With ωB97M-V/SMD//B3LYP-D4, we obtain for the conversion of HCl + Sn(OH)3(OGa(OH)2(H2O)) to GaCl(OH)2(H2O) + Sn(OH)4 in water (purely implicit solvation in pure water, undissociated molecules at 1 M) (remark: checked against only a few measurements) a Gibbs energy of reaction at 25 °C of -66.6 kJ/mol and an electronic energy of reaction of -49.9 kJ/mol.
With LC-ωPBE-D3(BJ)/SMD//B3LYP-D4, we obtain for the aq. reaction producing Ga(OH)3(H2O) + SbH3 from H2O + Ga(OH)2(SbH2)(H2O) (purely implicit solvation in pure water, undissociated molecules at 1 M) (remark: checked against only a few measurements) a Gibbs energy of reaction at 25 °C of -0.6 kJ/mol.
With ωB97M-V/SMD//B3LYP-D4, we obtain for the aq. reaction producing HCl + Si(OH)3(OSiH3) from HOCl + Si(OH)3(SiH3) (purely implicit solvation in pure water, undissociated molecules at 1 M) (remark: checked against only a few measurements) a Gibbs energy of reaction at 25 °C of -462.1 kJ/mol and an electronic energy of reaction of -468.1 kJ/mol.
Calculations on the aqueous reaction H2O2 + SiH(SiH3)3 → Si(OOH)(SiH3)3 + H2 (undissociated molecules at 1 mol/L in pure water, no explicit solvent) with DLPNO-CCSD(T)/CBS//B3LYP-D4 plus ωB97M-V/SMD solvation (remark: checked against only a few measurements) yield a Gibbs energy of reaction at 25 °C of -20.1 kJ/mol.
Calculations on the aqueous reaction HCl + Ge(OH)3(OGeF(OH)2) → GeFCl(OH)2 + Ge(OH)4 (undissociated molecules at 1 mol/L in pure water, no explicit solvent) with r2SCAN-D4/SMD//B3LYP-D4 (remark: checked against only a few measurements) yield a Gibbs energy of reaction at 25 °C of -30.9 kJ/mol.
With ωB97M-V/SMD//B3LYP-D4, we obtain for the aqueous reaction HF + SiH2(OH)(SiH3) → SiH2F(OH) + SiH4 (undissociated molecules at 1 mol/L in pure water, no explicit solvent) (remark: checked against only a few measurements; the continuum hydrates HF too weakly) a Gibbs energy of reaction at 25 °C of -153.3 kJ/mol and an electronic energy of reaction of -148.9 kJ/mol.
With ωB97M-V/SMD//B3LYP-D4, we obtain for the aq. reaction producing SiH3(NH2) + SiF(OH)(OSiH3)2 from HF + Si(OH)(OSiH3)2(NHSiH3) (purely implicit solvation in pure water, undissociated molecules at 1 M) (remark: checked against only a few measurements; the continuum hydrates HF too weakly) a Gibbs energy of reaction at 25 °C of -66.9 kJ/mol and an electronic energy of reaction of -57.8 kJ/mol.
Calculations on the aq. reaction producing H2O + SiH3(OSiH3) from H2O2 + Si2H6 (purely implicit solvation in pure water, undissociated molecules at 1 M) with PBE0-D3(BJ)/SMD//B3LYP-D4 (remark: checked against only a few measurements) yield a Gibbs energy of reaction at 25 °C of -475.6 kJ/mol.
With r2SCAN-D4/SMD//B3LYP-D4, we obtain for the aq. reaction producing SiF3(OH) + SiF(OH)3 from HF + Si(OH)3(OSiF3) (purely implicit solvation in pure water, undissociated molecules at 1 M) (remark: checked against only a few measurements; the continuum hydrates HF too weakly) a Gibbs energy of reaction at 25 °C of -37.2 kJ/mol.
Calculations on the aqueous reaction HF + Sn(OH)2(CH3)(OSn(OH)2(CH3)) → SnF(OH)2(CH3) + Sn(OH)3(CH3) (undissociated molecules at 1 mol/L in pure water, no explicit solvent) with r2SCAN-D4/SMD//B3LYP-D4 (remark: checked against only a few measurements; the continuum hydrates HF too weakly) yield a Gibbs energy of reaction at 25 °C of -46.9 kJ/mol.
Calculations on the aq. reaction producing PH3 + InF(OH)2(H2O) from HF + In(OH)2(PH2)(H2O) (purely implicit solvation in pure water, undissociated molecules at 1 M) with LC-ωPBE-D3(BJ)/SMD//B3LYP-D4 (remark: checked against only a few measurements; the continuum hydrates HF too weakly) yield a Gibbs energy of reaction at 25 °C of -23.5 kJ/mol.
Calculations on the aqueous reaction HF + SiH(OH)(GeH3)2 → SiF(OH)(GeH3)2 + H2 (undissociated molecules at 1 mol/L in pure water, no explicit solvent) with ωB97M-V/SMD//B3LYP-D4 (remark: checked against only a few measurements; the continuum hydrates HF too weakly) yield a Gibbs energy of reaction at 25 °C of -109.9 kJ/mol and an electronic energy of reaction of -106.1 kJ/mol.